free-standing HfO2 slab (parent phase: monoclinic P21/c, orientation: (-101), cation layers: 8), O-to-N exchange at 3:2, 1× per face per 35 Å² cell
functional: HSE06 on r2SCAN+rVV10 geometries
remark: not checked against measurements; the k-mesh can miss a band edge
bulk-referenced electron affinity (average of the two surfaces): 2.05 eV

adsorbed SiHF3 on Ni/Si-terminated NiSi(111)
functional: detailed balance with unit sticking on r2SCAN+rVV10//rev-vdW-DF2
remark: the same calculation in rev-vdW-DF2 missed its lab check on binding energies
log10(k_des/s⁻¹) at 200 °C: 12.6
log10(k_des/s⁻¹) at 300 °C: 13.0
log10(k_des/s⁻¹) at 400 °C: 13.1

adsorbate-free Si(100) with buckled Si-Si dimers in a p(2×2) arrangement, C atom (bonded to H, 2 C and Mg; one of 4 alike) of intact adsorbed MgCp2, coverage 0.85 × 10¹⁴ cm⁻²
functional: r2SCAN ΔSCF on r2SCAN+rVV10 geometries
remark: its lab check passed, but had no case like this; partly dissociated, with a bond stretched by over 18%; less sure, as electrons probably drifted into a level that the hole pulls down
C 1s core ionization energy (relative to the vacuum level of the surface with no adsorbate, calibrated using one experimental peak): 289.80 eV

splitting of CF3C(O)2CHC(CF3)O* into co-products CHC(CF3)O* and CF3C(O)O* on the (111) face of copper
functional: rev-vdW-DF2
C···C distance in the TS, breaking bond: 1.95 angstrom
modulus of the imaginary harmonic frequency of the transition structure on a rigid slab: 319 cm⁻¹
net Bader charge of the adsorbate at the transition state: -1.70 e
ZPE correction to Ea,fwd: -0.07 eV

rutile TiO2 supercell (8 formula units) containing 1 oxygen vacancy and 2 Al substituting for Ti, most stable configuration found, (001)-oriented film, -1% in-plane biaxial strain, Cm symmetry, axes of the ideal rutile cell, a ≤ b, monodomain, fixed strain, 0 K
functional: DFT (PBEsol)
remark: the same calculation in r2SCAN+rVV10 missed its lab check; undoped rutile TiO2 comes out much too soft
lowest eigenvalue of ε(0): 28.7
median eigenvalue of the static permittivity tensor εs: 31.2
largest principal static dielectric constant: 75.0

amorphous In-Ga-O with In:Ga = 1:2, Ga atom (bonded to 5 O; 3.78 Å from the defect) at an O vacancy holding two H (charge +2; as one H on metal and a hydroxyl; the missing O was bonded to 4 Ga; nearest metals Ga at 1.8 Å, Ga at 2.0 Å, Ga at 2.2 Å, Ga at 2.2 Å and Ga at 3.3 Å)
functional: DFT (r2SCAN)
remark: not checked against measurements; a learned potential made the glass; without the cell's charged background, about 0.2 eV higher per unit of positive charge; with the core hole its sign may differ
Ga 1s XPS binding energy shift (initial-state approximation) referenced to the mean of all Ga sites in the defect-free film: 0.01 eV
change in the atom's initial-state Ga 1s binding energy on introducing the defect: 0.02 eV

dicobalt hexacarbonyl tert-butylacetylene adsorbed on a free monolayer of WSe2, adsorbed as the whole molecule, 0.66 per square nanometre
functional: r2SCAN+rVV10
slab deformation energy: 0.00 eV
adsorbate preparation energy: 0.01 eV
adsorbate-surface interaction energy relative to the deformed fragments: -0.78 eV
nonlocal dispersion contribution to the adsorption energy: -0.67 eV

amorphous In-Ga-Zn oxide (In:Ga:Zn = 1:2:1), O atom (bonded to 1 In and 2 Ga; 3.74 Å from the defect) at an O vacancy (charge +2; the missing O was bonded to 1 In and 2 Ga; nearest metals Ga at 2.0 Å, In at 2.4 Å, Ga at 2.6 Å, Zn at 2.6 Å and In at 3.2 Å)
functional: HSE06 on r2SCAN geometries
remark: such values missed their lab check; a learned potential made the glass; includes a lasting rearrangement of the glass
oxygen-17 quadrupolar coupling C_Q: 6.43 MHz